Simulation summary

Within r²SCAN on HSE06 geometries, an Al(Mg)-N(O) pair in magnesia (charge +1, spin 1/2, about C2v symmetry, nucleus: Mg with 5 O at 2.10 to 2.11 Å and 1 N at 2.24 Å, 2.24 Å from the atom with the most spin) (remark: the isotropic part lacks core polarization) is found to have an isotropic part of the ²⁵Mg hyperfine tensor of 2.26 MHz and an anisotropic ²⁵Mg hyperfine coupling constant b (A∥ = a + 2b) of -0.12 MHz.

Within r2SCAN, a La(Ca)-Hᵢ pair in cubic calcium difluoride (in its lowest form at each charge) (remark: not checked against measurements) is found to have a relaxation volume in charge state 0 of 13.2 Å³, a minimum dE_f/dε over defect orientations for biaxial tensile strain in the (001) plane, charge state 0 of -123 meV/%, a maximum dE_f/dε over defect orientations for biaxial tensile strain in the (001) plane, charge state 0 of -97 meV/%, a minimum ∂E_form/∂ε over orientations, uniaxial tension along [110] with lateral relaxation, charge state 0 of -33 meV/% and a strain derivative of the defect formation energy for uniaxial stress along [110] (tensile strain positive), charge state 0, maximum over defect orientations of -26 meV/%.

Within HSE06 on r²SCAN geometries, a Zn atom (bonded to 4 O; 3.12 Å from the defect) at interstitial H (charge +1; as a hydroxyl; nearest metals Ga at 2.4 Å, Zn at 2.5 Å, In at 2.6 Å, In at 3.1 Å and Zn at 3.1 Å) in amorphous InGaZnO4 (cooled at 3 K/ps) (remark: such values missed their lab check; a learned potential made the glass) is found to have a zinc-67 quadrupolar coupling C_Q of 26.7 MHz.

Within harmonic transition-state theory on r²SCAN+rVV10//rev-vdW-DF2, the reaction Co(CH2CHCH2)(CO)3* + H* → Co(CO)3* + CH3CHCH2* on Si-terminated CoSi2(111) precovered with 8.1 H per nm² (1.49 nm² cell) (remark: the same calculation in rev-vdW-DF2 missed its lab check on clean surfaces' barriers; the layer has a lower arrangement that the search missed; the barrier may be far too high, as the path may not begin at the reactant's lowest pose; only an estimate, as no saddle converged; may be too fast, as any rise to the separated fragments isn't counted) is found to have a common logarithm of the rate constant of the forward reaction in s⁻¹ per site, at 200 °C and unit coverages of -4.4, a common logarithm of the rate constant of the forward reaction in s⁻¹ per site, at 300 °C and unit coverages of -1.3 and a common logarithm of the rate constant of the forward reaction in s⁻¹ per site, at 400 °C and unit coverages of 0.9.

The reaction Si-C + H2S → Si-SH + H-C of one molecule with one Si-C bond in amorphous Si₄₀C₄₄H₆₀ (SiC:H, [H] = 42 at.%) (at one 1.88 Å bond picked as typical, with the attacked Si bonded to 4 C, and the leaving C to 2 H and 2 Si at angles of 107°, 108° and 111° to the bond) was studied in transition-state theory on r²SCAN+rVV10 (remark: not checked against measurements; the glass is a bond-switching model; may be several orders of magnitude too high; no tunnelling or back reaction), where its log10 of the rate constant in s⁻¹ from the pre-reaction complex at 25 °C equals -38.7 and its log10(r/s⁻¹) for the per-bond rate r at 25 °C and an equilibrium gas pressure of 1 bar equals -43.1.

Within r²SCAN on HSE06 geometries, Ge on Al's site next to Si on Al's site in alpha-Al2O3 (R-3c) (charge -1, spin 1/2, about C3 symmetry) (remark: this charge is never the stable one) is found to have a total spin population on the Al atoms of 0.08 electrons, a total spin population on the Ge atoms of 0.56 electrons, a total spin population on the O atoms of 0.36 electrons and a total spin population on the Si atoms of 0.00 electrons.

Within r²SCAN ΔSCF on HSE06 geometries, an O atom (bonded to 3 Si at 1.79 to 1.84 Å; 3.9 Å from the defect's centre; 4.8 Å into the amorphous SiO2 from the other interface) at an O vacancy (charge +2; 6.2 Å into the amorphous SiO2 from the interface) in a stack of monoclinic HfO₂(001) slab supported on non-crystalline SiO₂ (remark: atoms' shifts narrowly missed their lab check; one small model of the interface; includes a wider rearrangement of the stack; not converged with the cell's size; includes this model's interface dipole) is found to have an O 1s BE shift vs. the mean BE inside defect-free m-HfO₂ of 4.28 eV.

Within r2SCAN, a Zn atom (bonded to 4 O; 2.82 Å from the defect) at interstitial H (charge -1; as a hydroxyl; nearest metals Ga at 2.3 Å, Zn at 2.4 Å, Zn at 2.7 Å, In at 2.8 Å and Ga at 2.8 Å) in amorphous In-Ga-Zn oxide (In:Ga:Zn = 1:3:2) (remark: such values missed their lab check; a learned potential made the glass; metals trap two of the electrons, and in HSE06 such forms are almost never as stable as charge +1; includes a lasting rearrangement of the glass) is found to have a zinc-67 quadrupolar coupling C_Q of -20.8 MHz and a η (EFG) of 0.63.

the reaction Rh(hfac)(CO)2* + H* → Rh(CO)2* + Hhfac* on Rh(111) (Hhfac: hexafluoroacetylacetone (enol), hfac: hexafluoroacetylacetonate) was studied in harmonic transition-state theory on rev-vdW-DF2 (remark: this method missed its lab check on barriers; a ligand is bound by another atom than usual; the saddle is only one stage's, and another may be higher; DFT didn't follow the whole path), where its base-10 logarithm of the per-site reverse rate constant in s⁻¹ at 300 °C and unit coverages equals 4.9.

the reaction Ir(MeCp)* + O* → Ir(cyclo[C(CH2)CHCHCHCH])* + OH* on Ir(100) was studied in r²SCAN+rVV10//rev-vdW-DF2 (remark: this method puts whole depositions too far uphill; an adsorbate's ring lies on the surface, and has nearly left its metal), where its reaction energy for separately adsorbed reactants and products equals -0.68 eV.

Pt on Si's site in 3C-SiC (F-43m) (charge +1, 1 unpaired electron, no free-carrier scattering, 1e20 defects/cm³) was studied in r²SCAN + T-matrix and Boltzmann transport (remark: this method missed its lab check on dopants that give free carriers; leaves out scattering by the defect's spin or reorientation; rough, as its electronic state depends on the k-points; sensitive to a small gap between the defect's levels), where its lattice thermal conductivity at 300 K with defect scattering from the mass difference only equals 174 W/(m·K).

An ordered monolayer of the silanetriol C12H28O3Si (O-H* + R-Si(OH)3 → O-Si(OH)2R* + H2O, R = dodecyl) on hydroxylated monoclinic HfO2(-111), with 2.3 terminal OH and 2.3 bridging OH per nm² (4.58 molecules per nm², 2 per cell) was studied in rev-vdW-DF2 (remark: this kind of calculation missed its lab check; such tilts were far too large; the silanes aren't cross-linked), where its average tail tilt angle from the surface normal equals 38 deg.